First-principles data

Q: What does ωB97M-V//ωB97X-D3(BJ) give for H⁻ formation from gas-phase GeHF2Cl⁻ by neutral loss of GeF2Cl (remark: not checked against measurements)?
A: The energy change on dissociation at 0 K is 3.72 eV.

Task: estimate the ωB97M-V//ωB97X-D3(BJ) result for the gas-phase dissociation PdMe⁻ → Pd⁻ + CH3 (remark: not checked against measurements).
Answer: energy change on dissociation at 0 K 2.38 eV

Q: What does ωB97M-V//ωB97X-D3(BJ) give for the gas-phase dissociation IrCp(NMe3)⁺ (rearranged) → Ir(NMe3)⁺ (rearranged) + Cp (remark: not checked against measurements)?
A: The energy change on dissociation at 0 K is 4.13 eV.

Q: What does ωB97M-V//ωB97X-D3(BJ) give for the gas-phase dissociation HfCl(NMe2)2⁻ → Hf(NMe2)2 + Cl⁻ (remark: not checked against measurements)?
A: The energy change on dissociation at 0 K is 2.01 eV.